{"compound": "amorphous Ga-Zn oxide (Ga:Zn = 1:5)", "system": "O atom (bonded to 1 Ga and 3 Zn at 1.87 to 2.08 Å), defect-free, quenched sample 1", "method": "LAK on r²SCAN geometries", "remark": "such values missed their lab check; a learned potential made the glass", "¹⁷O quadrupole coupling constant (C_Q) [MHz]": -2.87}
{"compound": "amorphous InGaZnO4 (a-InGaZnO4)", "system": "O atom (bonded to 1 Ga and 3 Zn; to 1 In, 1 Ga and 3 Zn without the defect; 3.18 Å from the defect) at an O vacancy (charge 0; the missing O was bonded to 1 Ga and 3 Zn; nearest metals Zn at 1.7 Å, Zn at 1.8 Å, Ga at 1.8 Å, Zn at 2.6 Å and In at 3.4 Å)", "method": "LAK on r²SCAN geometries", "remark": "such values missed their lab check; a learned potential made the glass; the sign means little, as η is near 1", "¹⁷O quadrupole coupling constant (C_Q) [MHz]": -2.30}
{"compound": "amorphous In-Ga-Zn oxide (In:Ga:Zn = 1:3:2)", "system": "O atom (bonded to 2 In and 1 Ga at 1.80 to 2.09 Å), defect-free, quenched sample 4", "method": "LAK on r²SCAN geometries", "remark": "such values missed their lab check; a learned potential made the glass", "¹⁷O quadrupole coupling constant (C_Q) [MHz]": 4.05}
{"compound": "In-Ga-Zn oxide (amorphous, 4:2:3 metal atomic ratio)", "system": "O atom (bonded to 2 In and 2 Zn at 1.94 to 2.28 Å), non-defective cell, melt-quench realization 1", "method": "r²SCAN with semicore states", "remark": "such values missed their lab check; a learned potential made the glass", "¹⁷O quadrupole coupling constant (C_Q) [MHz]": 1.74}